Simulation summary

protonolysis reaction SiH(CH3)2(OCH3)(g) + CH3OH(g) → SiH(CH3)(OCH3)2(g) + CH4(g) by ωB97M-V//ωB97X-D3(BJ) → reaction enthalpy at 298 K -115.8 kJ/mol, Gibbs energy of reaction at 100 °C and 1 bar -105.8 kJ/mol, Gibbs energy of reaction at 200 °C and 1 bar -102.4 kJ/mol, Gibbs energy of reaction at 300 °C and 1 bar -98.9 kJ/mol, Gibbs energy of reaction at 400 °C and 1 bar -95.2 kJ/mol
the gas-phase oxidative addition RhCl3 + PH3 → RhH(PH2)Cl3 by PW6B95-D3(BJ)//ωB97X-D3(BJ) (remark: the same calculation in ωB97M-V missed its lab check on transition metals' reaction enthalpies; a ground state's spin is unsure; a species has a lower, rearranged form; the bond is only partly broken in the product) → reaction enthalpy at 298 K -29.4 kJ/mol
the gas-phase abstraction SiHCl3 + F → SiCl3 + HF by CCSD(T)//ωB97X-D3(BJ) → reaction enthalpy at 298 K -177.4 kJ/mol
homogeneous gas reaction in which AlH(CH3)2 and BBr3 swap ligands to yield AlH(CH3)Br and BBr2CH3 by PW6B95-D3(BJ)//ωB97X-D3(BJ) (remark: not checked against measurements) → reaction enthalpy at 298 K -118.3 kJ/mol
protonolysis reaction ReCl5(g) + HCOOH(g) → Re(HCOO)Cl4(g) + HCl(g) by ωB97M-V//ωB97X-D3(BJ) (remark: this method missed its lab check on transition metals' reaction enthalpies; strong spin-orbit coupling is left out) → reaction enthalpy at 298 K -6.4 kJ/mol, Gibbs energy of reaction at 100 °C and 1 bar 3.4 kJ/mol, Gibbs energy of reaction at 200 °C and 1 bar 5.9 kJ/mol, Gibbs energy of reaction at 300 °C and 1 bar 8.3 kJ/mol, Gibbs energy of reaction at 400 °C and 1 bar 10.6 kJ/mol
gas-phase reaction RhCl3 + SiH4 → RhHCl2 + SiH3Cl by CCSD(T)//PBE0-D3(BJ) (remark: not checked against measurements; a ground state's spin is unsure; a large T1 diagnostic; the program warned about an electronic state) → reaction enthalpy at 298 K -104.8 kJ/mol
gas-phase ligand exchange Ru(CH2CHCH2)2(cod) + Si2H6 → RuH(CH2CHCH2)(cod) + CH2CHCH2SiH2SiH3, cod: 1,5-cyclooctadiene by ωB97M-V//ωB97X-D3(BJ) (remark: not checked against measurements) → reaction enthalpy at 298 K 72.0 kJ/mol, Gibbs energy of reaction at 100 °C and 1 bar 45.1 kJ/mol, Gibbs energy of reaction at 200 °C and 1 bar 38.9 kJ/mol, Gibbs energy of reaction at 300 °C and 1 bar 32.8 kJ/mol, Gibbs energy of reaction at 400 °C and 1 bar 26.9 kJ/mol
gas-phase abstraction from the aluminum complex Al(N(CH3)2)3 by H, yielding Al(CH3NCH2)(N(CH3)2)2 and H2 by ωB97M-V//ωB97X-D3(BJ) → reaction enthalpy at 298 K -54.3 kJ/mol, Gibbs energy of reaction at 100 °C and 1 bar -68.8 kJ/mol, Gibbs energy of reaction at 200 °C and 1 bar -73.1 kJ/mol, Gibbs energy of reaction at 300 °C and 1 bar -77.5 kJ/mol, Gibbs energy of reaction at 400 °C and 1 bar -82.1 kJ/mol
homogeneous gas reaction in which InH2F and AlH3 swap ligands to yield InH3 and AlH2F by PBE0-D3(BJ)//ωB97X-D3(BJ) (remark: not checked against measurements) → reaction enthalpy at 298 K -108.9 kJ/mol
the gas-phase ligand exchange Ti(N(CH3)2)2Cl2 + AlCl3 → Ti(N(CH3)2)Cl3 + Al(N(CH3)2)Cl2 by PBE0-D3(BJ)//ωB97X-D3(BJ) (remark: not checked against measurements) → reaction enthalpy at 298 K 2.2 kJ/mol
silyl-transfer reaction Ga(CH3)3 + Si2Cl6 → Ga(SiCl3)(CH3)2 + SiCl3CH3 in the gas phase by PBE0-D3(BJ)//ωB97X-D3(BJ) (remark: not checked against measurements) → reaction enthalpy at 298 K -56.8 kJ/mol
insertion channel of the gas-phase GeH2 + RhCl(CO)2 reaction leading to Rh(GeH2Cl)(CO)2 by ωB97M-V//ωB97X-D3(BJ) (remark: this method missed its lab check on transition metals' reaction enthalpies; the bond is only partly broken in the product) → reaction enthalpy at 298 K -242.4 kJ/mol, Gibbs energy of reaction at 100 °C and 1 bar -179.5 kJ/mol, Gibbs energy of reaction at 200 °C and 1 bar -162.4 kJ/mol, Gibbs energy of reaction at 300 °C and 1 bar -145.3 kJ/mol, Gibbs energy of reaction at 400 °C and 1 bar -128.3 kJ/mol
the gas-phase ligand exchange Cu(dmap)2 + Al(CH3)2Cl → Cu(dmap)Cl + Al(dmap)(CH3)2, dmap: 1-dimethylamino-2-propoxide by ωB97M-V//ωB97X-D3(BJ) (remark: not checked against measurements) → reaction enthalpy at 298 K -66.8 kJ/mol, Gibbs energy of reaction at 100 °C and 1 bar -70.0 kJ/mol, Gibbs energy of reaction at 200 °C and 1 bar -71.7 kJ/mol, Gibbs energy of reaction at 300 °C and 1 bar -73.6 kJ/mol, Gibbs energy of reaction at 400 °C and 1 bar -75.6 kJ/mol
gas-phase abstraction Ru(dmbd)(CO)3 + Br → Ru(CH3C(CH2)C(CH2)CH2)(CO)3 + HBr, dmbd: 2,3-dimethylbutadiene by PW6B95-D3(BJ)//ωB97X-D3(BJ) (remark: the same calculation in ωB97M-V missed its lab check on transition metals' reaction enthalpies) → reaction enthalpy at 298 K 20.8 kJ/mol
gas-phase protolysis TaH(NH2)2Cp2 + NH3 → Ta(NH2)3Cp2 + H2 by PW6B95-D3(BJ)//ωB97X-D3(BJ) (remark: the same calculation in ωB97M-V missed its lab check on transition metals' reaction enthalpies) → reaction enthalpy at 298 K 1.7 kJ/mol
the gas-phase protolysis Sn(CH3O)(CH3)3 + CH3OH → Sn(CH3O)2(CH3)2 + CH4 by PBE0-D3(BJ)//ωB97X-D3(BJ) → reaction enthalpy at 298 K -50.8 kJ/mol
homogeneous gas reaction in which RuHCl(CO)3 and AlH3 swap ligands to yield RuH2(CO)3 and AlH2Cl by r2SCAN-D4//ωB97X-D3(BJ) (remark: not checked against measurements) → reaction enthalpy at 298 K -74.6 kJ/mol
homogeneous gas reaction in which SnCl2 and AlH(CH3)2 swap ligands to yield SnHCl and Al(CH3)2Cl by CCSD(T)//ωB97X-D3(BJ) (remark: not checked against measurements) → reaction enthalpy at 298 K -24.4 kJ/mol
insertion channel of the gas-phase GeH2 + TiF4 reaction leading to Ti(GeH2F)F3 by CCSD(T)//ωB97X-D3(BJ) (remark: the same calculation in ωB97M-V missed its lab check on transition metals' reaction enthalpies; the bond is only partly broken in the product) → reaction enthalpy at 298 K -48.7 kJ/mol
gas-phase oxidative addition of SiH2Cl2 to Pt(CH3)2(CO) to form PtH(SiHCl2)(CH3)2(CO) by PBE0-D3(BJ)//ωB97X-D3(BJ) (remark: the same calculation in ωB97M-V missed its lab check on transition metals' reaction enthalpies; the bond is only partly broken in the product) → reaction enthalpy at 298 K -92.8 kJ/mol
insertion channel of the gas-phase GeH2 + ScBr3 reaction leading to Sc(GeH2Br)Br2 by ωB97M-V//ωB97X-D3(BJ) (remark: this method missed its lab check on transition metals' reaction enthalpies; the bond is only partly broken in the product) → reaction enthalpy at 298 K -141.6 kJ/mol, Gibbs energy of reaction at 100 °C and 1 bar -85.2 kJ/mol, Gibbs energy of reaction at 200 °C and 1 bar -69.8 kJ/mol, Gibbs energy of reaction at 300 °C and 1 bar -54.5 kJ/mol, Gibbs energy of reaction at 400 °C and 1 bar -39.4 kJ/mol
the gas-phase oxidative addition Ir(EtCp)(CO) + CH3OH → IrH(CH3O)(EtCp)(CO) by ωB97M-V//ωB97X-D3(BJ) (remark: this method missed its lab check on transition metals' reaction enthalpies; strong spin-orbit coupling is left out) → reaction enthalpy at 298 K -146.6 kJ/mol, Gibbs energy of reaction at 100 °C and 1 bar -73.7 kJ/mol, Gibbs energy of reaction at 200 °C and 1 bar -53.8 kJ/mol, Gibbs energy of reaction at 300 °C and 1 bar -34.0 kJ/mol, Gibbs energy of reaction at 400 °C and 1 bar -14.4 kJ/mol
the gas-phase ligand exchange Pt(CH3)3Cp + SiH3N(CH3)2 → Pt(N(CH3)2)(CH3)2Cp + SiH3CH3 by PW6B95-D3(BJ)//ωB97X-D3(BJ) (remark: not checked against measurements) → reaction enthalpy at 298 K 69.3 kJ/mol
homogeneous gas reaction in which TiF4 and GeH4 swap ligands to yield TiHF3 and GeH3F by ωB97M-V//ωB97X-D3(BJ) (remark: not checked against measurements) → reaction enthalpy at 298 K 136.2 kJ/mol, Gibbs energy of reaction at 100 °C and 1 bar 126.1 kJ/mol, Gibbs energy of reaction at 200 °C and 1 bar 123.3 kJ/mol, Gibbs energy of reaction at 300 °C and 1 bar 120.6 kJ/mol, Gibbs energy of reaction at 400 °C and 1 bar 117.8 kJ/mol